DFT results

When the gas-phase reaction Ge(SiH3)Cl3 → GeCl3 + SiH3 is calculated with a collision-limit estimate on ωB97M(2)//PBE0-D3(BJ) (remark: not checked against measurements), the log10(k∞,max/s⁻¹) at 200 °C is -14.7, the log10(k∞,max/s⁻¹) at 300 °C is -8.9 and the log10(k∞,max/s⁻¹) at 400 °C is -4.8.

When the gas-phase reaction SeHEt → SeH + Et is calculated with a collision-limit estimate on ωB97M(2)//PBE0-D3(BJ) (remark: not checked against measurements), the log10(k∞,max/s⁻¹) at 200 °C is -11.4, the log10(k∞,max/s⁻¹) at 300 °C is -6.3 and the log10(k∞,max/s⁻¹) at 400 °C is -2.7.

We ran a collision-limit estimate on CCSD(T)//PBE0-D3(BJ) on the gas-phase reaction Y(nPr)3 → Y(nPr)2 + nPr (remark: not checked against measurements) and found that its log10(k∞,max/s⁻¹) at 200 °C is -10.6, its log10(k∞,max/s⁻¹) at 300 °C is -5.1 and its log10(k∞,max/s⁻¹) at 400 °C is -1.3.

When the gas-phase reaction [AlH2(OEt)]2 → 2 AlH2(OEt) is calculated with a collision-limit estimate on ωB97M(2)//PBE0-D3(BJ) (remark: not checked against measurements), the log10(k∞,max/s⁻¹) at 200 °C is -6.9, the log10(k∞,max/s⁻¹) at 300 °C is -2.2 and the log10(k∞,max/s⁻¹) at 400 °C is 1.1.

We ran a collision-limit estimate on ωB97M(2)//PBE0-D3(BJ) on the gas-phase reaction TeH(NCO) → TeH + NCO (remark: not checked against measurements; spin-orbit coupling is treated only roughly) and found that its log10(k∞,max/s⁻¹) at 200 °C is -10.0, its log10(k∞,max/s⁻¹) at 300 °C is -5.3 and its log10(k∞,max/s⁻¹) at 400 °C is -2.0.

We ran a collision-limit estimate on PBE0-D3(BJ) on the gas-phase reaction SeH(SiH3) → SeH + SiH3 (remark: not checked against measurements) and found that its log10(k∞,max/s⁻¹) at 200 °C is -17.6, its log10(k∞,max/s⁻¹) at 300 °C is -11.6 and its log10(k∞,max/s⁻¹) at 400 °C is -7.4.

When the gas-phase reaction Cu(OAc) → Cu + OAc is calculated with a collision-limit estimate on ωB97M-V//PBE0-D3(BJ) (remark: not checked against measurements), the log10(k∞,max/s⁻¹) at 200 °C is -22.3, the log10(k∞,max/s⁻¹) at 300 °C is -15.6 and the log10(k∞,max/s⁻¹) at 400 °C is -10.8.

When the gas-phase reaction V(OSiMe3)4 → V(OSiMe3)3 + OSiMe3 is calculated with a collision-limit estimate on ωB97M-V//PBE0-D3(BJ) (remark: not checked against measurements), the log10(k∞,max/s⁻¹) at 200 °C is -22.0, the log10(k∞,max/s⁻¹) at 300 °C is -14.3 and the log10(k∞,max/s⁻¹) at 400 °C is -9.0.